At the r²SCAN level, Y<sub>3</sub>HfN<sub>4</sub> [Cmmm] shows a plasma energy of 4.9 eV, a root mean square Fermi speed of 0.93 ×10⁶ m/s, a states of both spins at Fermi level of 0.15 per eV per atom, an electron phonon coupling lambda of 0.33, a transport electron phonon coupling of 0.40 and a phonon energy below which half of the transport coupling lies of 45 meV.
According to r²SCAN, indium phosphate [Pnma] has a vibrational free energy (50 K) of 89 meV/atom, a vibrational free energy (100 K) of 87 meV/atom, a vibrational free energy (200 K) of 79 meV/atom, a vibrational free energy (298 K) of 65 meV/atom, a vibrational free energy (600 K) of -12 meV/atom and a vibrational free energy (1000 K) of -165 meV/atom.
At the HSE06 + SOC level, La<sub>5</sub>GaTe<sub>8</sub> [I-4] shows a undoped Seebeck coefficient (a, 900 K) of 54 μV/K and a undoped Seebeck coefficient (c, 900 K) of -812 μV/K.
According to r²SCAN, tantalum arsenide [I4<sub>1</sub>md] (for T = 600 K) has a median free path (heat carriers) of 68 nm, a median speed (heat carriers) of 2.7 km/s and a median lifetime (heat carriers) of 24 ps.
According to r²SCAN, La<sub>4</sub>Zr<sub>3</sub>O<sub>12</sub> [P-1] has a rms displacement at 298 K (O, a) of 0.081 Å, a rms displacement at 298 K (O, b) of 0.082 Å and a rms displacement at 298 K (O, c) of 0.089 Å.
At the HSE06 + SOC level, zinc gallium telluride [P-42m] shows a undoped carriers of each sign (600 K) of 7.4e+14 per cm³ and a undoped carriers of each sign (900 K) of 5.6e+16 per cm³.
According to r2SCAN+rVV10, PtSnSe<sub>4</sub> [C2/m] (for T = 300 K) has a lattice thermal conductivity within one 100 nm grain (a) of 1.1 W/(m K), a lattice thermal conductivity within one 100 nm grain (b) of 13 W/(m K) and a lattice thermal conductivity within one 100 nm grain (c) of 11 W/(m K).
According to r2SCAN and r2SCAN+rVV10, SrHgGeSe<sub>4</sub> [Ama2] (remark: signs depend on the cell's orientation) has an electrons' part of the Pockels coefficient (r33) of -0.85 pm/V, an electrons' part of the Pockels coefficient (r23) of 2.67 pm/V, an electrons' part of the Pockels coefficient (r13) of -1.95 pm/V, an electrons' part of the Pockels coefficient (r42) of 2.13 pm/V and an electrons' part of the Pockels coefficient (r51) of -1.36 pm/V.